When near-interface oxygen vacancy in a-La2O3/a-HfO2 (mixed Hf/La coordination (2 Hf, 2 La), 0.5 Å inside a-HfO2 from interface 1) is calculated with DFT-HSE06 (remark: one site in one model; the glass itself may hold the carrier; this method missed its lab check), the vertical level above valence band of amorphous La2O3 (charge -1 to -2) is 5.04 eV, the relaxation energy after the vertical transition (charge -1 to -2) is 0.64 eV, the vertical level above valence band of amorphous La2O3 (charge -2 to -1) is 3.68 eV, the relaxation energy after the vertical transition (charge -2 to -1) is 0.73 eV and the mass-weighted displacement ΔQ between the charge states (-1/-2) is 3.8 amu^½ Å.